- amorphous In-Ga-Zn oxide (In:Ga:Zn = 2:2:1), Zn atom (bonded to 4 O; 3.29 Å from the defect) at interstitial H (charge -1; as H on metal; nearest metals Ga at 1.6 Å, In at 2.5 Å, Zn at 3.3 Å, Zn at 3.3 Å and In at 3.3 Å): r2SCAN (remark: not checked against measurements; a learned potential made the glass; usually not the lowest form at this charge; without the cell's charged background, about 0.2 eV higher per unit of positive charge; with the core hole its sign may differ) Zn 1s BE shift (initial state only) vs. mean Zn BE of the defect-free film -0.30 eV, initial-state ΔBE(Zn 1s) vs. the same atom without the defect 0.09 eV
- amorphous InGaZnO4 with a low mass density of 4.75 g cm⁻³, Zn atom (bonded to 3 O and 1 H; to 4 O without the defect; 1.88 Å from the defect) at an O vacancy holding two H (charge 0; as two H on metals; the missing O was bonded to 2 In, 1 Ga and 1 Zn; nearest metals In at 2.0 Å, Ga at 2.3 Å, In at 2.5 Å, Zn at 2.5 Å and Zn at 3.4 Å): r2SCAN (remark: not checked against measurements; a learned potential made the glass; with the core hole its sign may differ) Zn 1s BE shift (initial state only) vs. mean Zn BE of the defect-free film 0.19 eV, initial-state ΔBE(Zn 1s) vs. the same atom without the defect 0.38 eV
- amorphous In-Ga-Zn oxide (In:Ga:Zn = 3:1:1), Zn atom (bonded to 3 O; to 4 O without the defect; 3.50 Å from the defect) at an O vacancy holding one H (charge -1; as H on metal; the missing O was bonded to 2 In and 1 Zn; nearest metals Ga at 1.1 Å, Zn at 1.8 Å, Zn at 2.0 Å, In at 3.3 Å and Zn at 3.4 Å): r2SCAN (remark: not checked against measurements; a learned potential made the glass; it may ionize in a larger cell; metals trap two of the electrons, and in HSE06 such forms are almost never as stable as charge +1; without the cell's charged background, about 0.2 eV higher per unit of positive charge; with the core hole its sign may differ) Zn 1s BE shift (initial state only) vs. mean Zn BE of the defect-free film 0.13 eV, initial-state ΔBE(Zn 1s) vs. the same atom without the defect 0.23 eV
- amorphous phase of In-Ga-Zn-O with 1:1:2 cation stoichiometry, Zn atom (bonded to 4 O; 2.95 Å from the defect) at an O vacancy holding two H (charge 0; as two H on metals; the missing O was bonded to 2 In and 2 Zn; nearest metals Zn at 1.8 Å, In at 2.2 Å, In at 2.4 Å, Zn at 3.0 Å and Ga at 3.4 Å): r2SCAN (remark: not checked against measurements; a learned potential made the glass; with the core hole its sign may differ) Zn 1s BE shift (initial state only) vs. mean Zn BE of the defect-free film 0.34 eV, initial-state ΔBE(Zn 1s) vs. the same atom without the defect 0.30 eV
- amorphous phase of In-Ga-Zn-O with 1:1:4 cation stoichiometry, Zn atom (bonded to 5 O; to 4 O without the defect; 3.65 Å from the defect) at an O vacancy holding two H (charge 0; as two H on metals; the missing O was bonded to 2 Ga and 1 Zn; nearest metals Zn at 1.9 Å, Ga at 1.9 Å, Ga at 2.1 Å, Ga at 3.0 Å and Ga at 3.1 Å): r2SCAN (remark: not checked against measurements; a learned potential made the glass; includes a lasting rearrangement of the glass; with the core hole its sign may differ) Zn 1s BE shift (initial state only) vs. mean Zn BE of the defect-free film -0.48 eV, initial-state ΔBE(Zn 1s) vs. the same atom without the defect -0.28 eV
- amorphous phase of In-Ga-Zn-O with 1:3:6 cation stoichiometry, Zn atom (bonded to 3 O and 1 H; to 4 O without the defect; 1.70 Å from the defect) at interstitial H (charge -1; as H on metal; nearest metals Zn at 1.7 Å, Zn at 1.7 Å, Ga at 2.6 Å, Zn at 2.7 Å and Ga at 3.0 Å): r2SCAN (remark: not checked against measurements; a learned potential made the glass; usually not the lowest form at this charge; without the cell's charged background, about 0.2 eV higher per unit of positive charge; with the core hole its sign may differ) Zn 1s BE shift (initial state only) vs. mean Zn BE of the defect-free film 0.19 eV, initial-state ΔBE(Zn 1s) vs. the same atom without the defect -0.16 eV
- amorphous phase of In-Ga-Zn-O with 2:1:1 cation stoichiometry, Zn atom (bonded to 4 O; 3.74 Å from the defect) at an O vacancy holding one H (charge -1; as H on metal; the missing O was bonded to 1 Ga and 2 Zn; nearest metals Zn at 1.6 Å, Ga at 1.6 Å, Zn at 2.2 Å, Zn at 2.6 Å and In at 3.3 Å): r2SCAN (remark: not checked against measurements; a learned potential made the glass; the structure isn't a minimum in HSE06; it may ionize in a larger cell; metals trap two of the electrons, and in HSE06 such forms are almost never as stable as charge +1; without the cell's charged background, about 0.2 eV higher per unit of positive charge; with the core hole its sign may differ) Zn 1s BE shift (initial state only) vs. mean Zn BE of the defect-free film 0.20 eV, initial-state ΔBE(Zn 1s) vs. the same atom without the defect 0.03 eV
- indium zinc oxide (amorphous, 1 In per 5 Zn), Zn atom (bonded to 4 O; 3.96 Å from the defect) at an O vacancy holding two H (charge +2; as one H on metal and a hydroxyl; the missing O was bonded to 1 In and 3 Zn; nearest metals Zn at 1.9 Å, Zn at 2.2 Å, In at 2.3 Å, Zn at 2.8 Å and Zn at 3.1 Å): r2SCAN (remark: not checked against measurements; a learned potential made the glass; without the cell's charged background, about 0.2 eV higher per unit of positive charge; with the core hole its sign may differ) Zn 1s BE shift (initial state only) vs. mean Zn BE of the defect-free film 0.10 eV, initial-state ΔBE(Zn 1s) vs. the same atom without the defect 0.22 eV
- amorphous In-Ga-Zn oxide (In:Ga:Zn = 10:1:1), Zn atom (bonded to 3 O; to 4 O without the defect; 3.50 Å from the defect) at interstitial H (charge -1; as H on metal; nearest metals In at 1.8 Å, In at 2.0 Å, Ga at 3.2 Å, In at 3.3 Å and Zn at 3.5 Å): r2SCAN (remark: not checked against measurements; a learned potential made the glass; usually not the lowest form at this charge; without the cell's charged background, about 0.2 eV higher per unit of positive charge; with the core hole its sign may differ) Zn 1s BE shift (initial state only) vs. mean Zn BE of the defect-free film 0.32 eV, initial-state ΔBE(Zn 1s) vs. the same atom without the defect 0.07 eV
- indium zinc oxide (amorphous, 1 In per 3 Zn), Zn atom (bonded to 4 O; 3.99 Å from the defect) at an O vacancy holding one H (charge -1; as H on metal; the missing O was bonded to 1 In and 3 Zn; nearest metals Zn at 1.5 Å, Zn at 2.0 Å, Zn at 2.1 Å, In at 2.1 Å and In at 3.5 Å): r2SCAN (remark: not checked against measurements; a learned potential made the glass; it may ionize in a larger cell; metals trap two of the electrons, and in HSE06 such forms are almost never as stable as charge +1; without the cell's charged background, about 0.2 eV higher per unit of positive charge; with the core hole its sign may differ) Zn 1s BE shift (initial state only) vs. mean Zn BE of the defect-free film -0.35 eV, initial-state ΔBE(Zn 1s) vs. the same atom without the defect -0.20 eV
- amorphous Ga-Zn oxide (Ga:Zn = 2:1), Zn atom (bonded to 4 O; 2.53 Å from the defect) at interstitial H (charge -1; as a hydroxyl; nearest metals Zn at 2.4 Å, Zn at 2.5 Å, Zn at 2.6 Å, Zn at 2.8 Å and Ga at 2.8 Å): r2SCAN (remark: not checked against measurements; a learned potential made the glass; metals trap two of the electrons, and in HSE06 such forms are almost never as stable as charge +1; includes a lasting rearrangement of the glass; without the cell's charged background, about 0.2 eV higher per unit of positive charge; with the core hole its sign may differ) Zn 1s BE shift (initial state only) vs. mean Zn BE of the defect-free film 0.21 eV, initial-state ΔBE(Zn 1s) vs. the same atom without the defect 0.64 eV
- gallium zinc oxide (amorphous, 1 Ga per 5 Zn), Zn atom (bonded to 4 O; 3.62 Å from the defect) at interstitial H (charge -1; as H on metal; nearest metals Zn at 1.6 Å, Zn at 1.8 Å, Zn at 2.6 Å, Ga at 2.9 Å and Zn at 3.2 Å): r2SCAN (remark: not checked against measurements; a learned potential made the glass; usually not the lowest form at this charge; without the cell's charged background, about 0.2 eV higher per unit of positive charge; with the core hole its sign may differ) Zn 1s BE shift (initial state only) vs. mean Zn BE of the defect-free film -0.19 eV, initial-state ΔBE(Zn 1s) vs. the same atom without the defect -0.15 eV
- amorphous In-Zn oxide (In:Zn = 1:1), Zn atom (bonded to 4 O; 3.55 Å from the defect) at an O vacancy (charge 0; the missing O was bonded to 1 In and 3 Zn; nearest metals In at 1.5 Å, Zn at 1.7 Å, Zn at 2.4 Å, Zn at 2.4 Å and In at 3.4 Å): r2SCAN (remark: not checked against measurements; a learned potential made the glass; with the core hole its sign may differ) Zn 1s BE shift (initial state only) vs. mean Zn BE of the defect-free film 0.22 eV, initial-state ΔBE(Zn 1s) vs. the same atom without the defect 0.13 eV
- amorphous phase of In-Ga-Zn-O with 2:1:2 cation stoichiometry, Zn atom (bonded to 5 O; to 4 O without the defect; 3.77 Å from the defect) at interstitial H (charge -1; as a hydroxyl; nearest metals Zn at 2.3 Å, In at 2.5 Å, Zn at 2.5 Å, In at 2.6 Å and Ga at 2.7 Å): r2SCAN (remark: not checked against measurements; a learned potential made the glass; it may ionize in a larger cell; metals trap two of the electrons, and in HSE06 such forms are almost never as stable as charge +1; includes a lasting rearrangement of the glass; without the cell's charged background, about 0.2 eV higher per unit of positive charge; with the core hole its sign may differ) Zn 1s BE shift (initial state only) vs. mean Zn BE of the defect-free film -0.07 eV, initial-state ΔBE(Zn 1s) vs. the same atom without the defect -0.18 eV
- indium zinc oxide (amorphous, 5 In per 1 Zn), Zn atom (bonded to 4 O; 3.86 Å from the defect) at an O vacancy holding one H (charge +1; as H on metal; the missing O was bonded to 4 In; nearest metals In at 2.0 Å, In at 2.2 Å, In at 2.8 Å, In at 3.0 Å and In at 3.6 Å): r2SCAN (remark: not checked against measurements; a learned potential made the glass; without the cell's charged background, about 0.2 eV higher per unit of positive charge; with the core hole its sign may differ) Zn 1s BE shift (initial state only) vs. mean Zn BE of the defect-free film 0.06 eV, initial-state ΔBE(Zn 1s) vs. the same atom without the defect 0.04 eV
- amorphous phase of In-Ga-Zn-O with 2:1:3 cation stoichiometry, Zn atom (neighbours O at 1.92, 2.01 and 2.13 Å; H at 1.59 Å; nearest metal Zn at 2.86 Å; 1.59 Å from the defect) at interstitial H (charge -1; as H on metal; nearest metals Zn at 1.6 Å, Zn at 1.7 Å, In at 2.9 Å, In at 3.1 Å and Zn at 3.3 Å): r2SCAN (remark: not checked against measurements; a learned potential made the glass; usually not the lowest form at this charge; without the cell's charged background, about 0.2 eV higher per unit of positive charge; with the core hole its sign may differ) Zn 1s BE shift (initial state only) vs. mean Zn BE of the defect-free film 0.68 eV, initial-state ΔBE(Zn 1s) vs. the same atom without the defect -0.57 eV